HSE06 on r2SCAN geometries predicts that a Zn atom (bonded to 4 O; 2.79 Å from the defect) at interstitial H (charge -1; as H on metal; nearest metals Zn at 1.7 Å, Zn at 1.7 Å, In at 2.6 Å, Zn at 2.8 Å and Zn at 3.0 Å) in amorphous In-Zn oxide (In:Zn = 1:3) (remark: such values missed their lab check; a learned potential made the glass; usually not the lowest form at this charge; includes a lasting rearrangement of the glass) has a ⁶⁷Zn quadrupolar coupling constant C_Q of -16.2 MHz.
r2SCAN with semicore states gives a Zn atom (bonded to 4 O at 1.89 to 2.10 Å) in amorphous In-Ga-Zn oxide (In:Ga:Zn = 4:2:3) (defect-free, quenched sample 3) (remark: such values missed their lab check; a learned potential made the glass) a ⁶⁷Zn quadrupolar coupling constant C_Q of -26.6 MHz.
r2SCAN predicts that a Zn atom (bonded to 4 O; 3.91 Å from the defect) at an O vacancy holding one H (charge -1; as H on metal; the missing O was bonded to 1 In, 1 Ga and 2 Zn; nearest metals Zn at 1.8 Å, In at 2.0 Å, Ga at 2.2 Å, Zn at 2.3 Å and In at 3.4 Å) in amorphous InGaZnO4 quenched at 270 K/ps (remark: such values missed their lab check; a learned potential made the glass; it may ionize in a larger cell; metals trap two of the electrons, and in HSE06 such forms are almost never as stable as charge +1; includes a lasting rearrangement of the glass) has a ⁶⁷Zn quadrupolar coupling constant C_Q of 14.8 MHz and an asymmetry parameter η of the electric field gradient tensor of 0.59.
r2SCAN gives a Zn atom (bonded to 4 O; 3.08 Å from the defect) at an O vacancy (charge 0; the missing O was bonded to 1 Ga and 3 Zn; nearest metals Zn at 2.1 Å, Zn at 2.1 Å, Zn at 2.5 Å, Ga at 2.6 Å and Ga at 3.1 Å) in non-crystalline In–Ga–Zn oxide with [In]:[Ga]:[Zn] = 1:3:6 (remark: such values missed their lab check; a learned potential made the glass) a ⁶⁷Zn quadrupolar coupling constant C_Q of 24.0 MHz and an asymmetry parameter η of the electric field gradient tensor of 0.55.
HSE06 on r2SCAN geometries predicts that a Zn atom (bonded to 4 O; 3.54 Å from the defect) at an O vacancy holding one H (charge +1; as H on metal; the missing O was bonded to 3 In and 1 Zn; nearest metals Zn at 1.9 Å, In at 2.2 Å, In at 2.6 Å, In at 2.7 Å and Zn at 2.7 Å) in a-InZnO (In:Zn = 1:1) (remark: such values missed their lab check; a learned potential made the glass) has a ⁶⁷Zn quadrupolar coupling constant C_Q of 27.1 MHz.
r2SCAN gives a Zn atom (bonded to 4 O; 2.52 Å from the defect) at interstitial H (charge -1; as a hydroxyl; nearest metals Ga at 2.4 Å, Zn at 2.5 Å, Zn at 2.5 Å, Zn at 2.6 Å and Zn at 3.0 Å) in a-GaZnO (Ga:Zn = 1:2) (remark: such values missed their lab check; a learned potential made the glass; it may ionize in a larger cell; metals trap two of the electrons, and in HSE06 such forms are almost never as stable as charge +1) a ⁶⁷Zn quadrupolar coupling constant C_Q of -14.9 MHz and an asymmetry parameter η of the electric field gradient tensor of 0.70.
HSE06 on r2SCAN geometries gives a Zn atom (bonded to 4 O; 3.41 Å from the defect) at an O vacancy holding two H (charge +2; as one H on metal and a hydroxyl; the missing O was bonded to 2 In and 1 Ga; nearest metals In at 2.1 Å, In at 2.4 Å, Ga at 2.4 Å, Ga at 3.2 Å and Zn at 3.5 Å) in non-crystalline In–Ga–Zn oxide with [In]:[Ga]:[Zn] = 3:1:2 (remark: such values missed their lab check; a learned potential made the glass) a ⁶⁷Zn quadrupolar coupling constant C_Q of 27.7 MHz.
LAK on r2SCAN geometries gives a Zn atom (bonded to 4 O; 3.50 Å from the defect) at an O vacancy (charge +2; the missing O was bonded to 3 Ga; nearest metals Ga at 2.5 Å, Ga at 2.6 Å, Ga at 2.8 Å, Zn at 3.5 Å and Ga at 3.6 Å) in non-crystalline In–Ga–Zn oxide with [In]:[Ga]:[Zn] = 1:2:1 (remark: such values missed their lab check; a learned potential made the glass; includes a lasting rearrangement of the glass; the sign means little, as η is near 1) a ⁶⁷Zn quadrupolar coupling constant C_Q of -13.0 MHz.
r2SCAN predicts that a Zn atom (bonded to 4 O; 3.83 Å from the defect) at an O vacancy (charge 0; the missing O was bonded to 4 Zn; nearest metals Zn at 1.4 Å, Zn at 1.7 Å, Zn at 2.1 Å, Zn at 2.5 Å and Zn at 3.6 Å) in a-InZnO (In:Zn = 1:5) (remark: such values missed their lab check; a learned potential made the glass; the sign means little, as η is near 1) has a ⁶⁷Zn quadrupolar coupling constant C_Q of 20.3 MHz and an asymmetry parameter η of the electric field gradient tensor of 0.90.
LAK on r2SCAN geometries gives a Zn atom (bonded to 4 O; to 5 O without the defect; 2.31 Å from the defect) at an O vacancy holding one H (charge +1; as H on metal; the missing O was bonded to 2 Ga and 2 Zn; nearest metals Ga at 1.9 Å, Zn at 2.0 Å, Zn at 2.3 Å, Ga at 2.4 Å and Ga at 3.2 Å) in a-GaZnO (Ga:Zn = 5:1) (remark: such values missed their lab check; a learned potential made the glass) a ⁶⁷Zn quadrupolar coupling constant C_Q of 14.0 MHz.
LAK on r2SCAN geometries gives a Zn atom (bonded to 4 O; 3.87 Å from the defect) at interstitial H (charge -1; as a hydroxyl; nearest metals Zn at 2.4 Å, In at 2.4 Å, In at 2.8 Å, Zn at 3.0 Å and In at 3.0 Å) in a-InZnO (In:Zn = 1:2) (remark: such values missed their lab check; a learned potential made the glass; it may ionize in a larger cell; metals trap two of the electrons, and in HSE06 such forms are almost never as stable as charge +1) a ⁶⁷Zn quadrupolar coupling constant C_Q of 14.3 MHz.
HSE06 on r2SCAN geometries predicts that a Zn atom (bonded to 4 O at 1.90 to 1.98 Å) in non-crystalline In–Ga–Zn oxide with [In]:[Ga]:[Zn] = 1:4:1 (quenched sample no. 2, free of defects) (remark: such values missed their lab check; a learned potential made the glass) has a ⁶⁷Zn quadrupolar coupling constant C_Q of 14.7 MHz.
LAK on r2SCAN geometries gives a Zn atom (bonded to 4 O at 1.91 to 2.07 Å) in non-crystalline In–Ga–Zn oxide with [In]:[Ga]:[Zn] = 1:3:2 (quenched sample no. 7, free of defects) (remark: such values missed their lab check; a learned potential made the glass) a ⁶⁷Zn quadrupolar coupling constant C_Q of 24.6 MHz.
r2SCAN gives a Zn atom (bonded to 3 O; 2.88 Å from the defect) at an O vacancy (charge 0; the missing O was bonded to 1 In, 1 Ga and 1 Zn; nearest metals Zn at 1.7 Å, In at 1.8 Å, Ga at 2.4 Å, Zn at 2.9 Å and In at 3.2 Å) in non-crystalline In–Ga–Zn oxide with [In]:[Ga]:[Zn] = 2:1:2 (remark: such values missed their lab check; a learned potential made the glass) a ⁶⁷Zn quadrupolar coupling constant C_Q of 49.4 MHz and an asymmetry parameter η of the electric field gradient tensor of 0.12.
r2SCAN with semicore states predicts that a Zn atom (bonded to 4 O at 1.89 to 2.08 Å) in non-crystalline In–Ga–Zn oxide with [In]:[Ga]:[Zn] = 2:2:1 (quenched sample no. 2, free of defects) (remark: such values missed their lab check; a learned potential made the glass) has a ⁶⁷Zn quadrupolar coupling constant C_Q of 23.3 MHz.
LAK on r2SCAN geometries gives a Zn atom (bonded to 4 O; 3.58 Å from the defect) at an O vacancy holding one H (charge -1; as H on metal; the missing O was bonded to 1 In, 1 Ga and 2 Zn; nearest metals Zn at 2.0 Å, In at 2.1 Å, Zn at 2.3 Å, Ga at 2.4 Å and Zn at 2.9 Å) in amorphous In-Ga-Zn oxide (In:Ga:Zn = 5:1:6) (remark: such values missed their lab check; a learned potential made the glass; it may ionize in a larger cell; metals trap two of the electrons, and in HSE06 such forms are almost never as stable as charge +1; the sign means little, as η is near 1) a ⁶⁷Zn quadrupolar coupling constant C_Q of 10.3 MHz.
LAK on r2SCAN geometries predicts that a Zn atom (bonded to 4 O; 3.12 Å from the defect) at an O vacancy (charge +2; the missing O was bonded to 1 In and 3 Zn; nearest metals In at 2.0 Å, Zn at 2.4 Å, Zn at 2.4 Å, Zn at 2.5 Å and Zn at 3.1 Å) in non-crystalline In–Ga–Zn oxide with [In]:[Ga]:[Zn] = 1:1:4 (remark: such values missed their lab check; a learned potential made the glass) has a ⁶⁷Zn quadrupolar coupling constant C_Q of 18.5 MHz.
r2SCAN predicts that a Zn atom (bonded to 4 O; 3.78 Å from the defect) at interstitial H (charge -1; as H on metal; nearest metals Zn at 1.7 Å, Zn at 1.8 Å, Ga at 2.5 Å, Zn at 3.1 Å and Ga at 3.3 Å) in a-GaZnO (Ga:Zn = 1:1) (remark: such values missed their lab check; a learned potential made the glass; usually not the lowest form at this charge) has a ⁶⁷Zn quadrupolar coupling constant C_Q of 13.3 MHz and an asymmetry parameter η of the electric field gradient tensor of 0.46.
r2SCAN gives a Zn atom (neighbours O at 1.89, 1.91 and 2.06 Å; H at 1.66 Å; nearest metal In at 2.88 Å; 1.66 Å from the defect) at an O vacancy holding one H (charge -1; as H on metal; the missing O was bonded to 3 In and 1 Zn; nearest metals Ga at 1.6 Å, In at 1.7 Å, In at 2.4 Å, Zn at 3.0 Å and In at 3.6 Å) in non-crystalline In–Ga–Zn oxide with [In]:[Ga]:[Zn] = 2:1:1 (remark: such values missed their lab check; a learned potential made the glass; metals trap two of the electrons, and in HSE06 such forms are almost never as stable as charge +1) a ⁶⁷Zn quadrupolar coupling constant C_Q of -24.7 MHz and an asymmetry parameter η of the electric field gradient tensor of 0.70.